First-principles data

WV2SiC4 (P3m1, no. 156) by LDA -> density of states within about 0.2 eV of the Fermi level 0.613 states/eV per atom
AgHfPO5 (C2/c) by HLE16 -> theoretical smallest direct gap 4.317 eV
MgZn3Se2Te2 (Pm, no. 6), cell parameters taken from CdZn3Se2Te2 by r2SCAN -> theoretical band gap 1.4 eV
Au2ZnSiTe4 (I-4, no. 82) by HSE06 -> energy of formation -0.2 eV/atom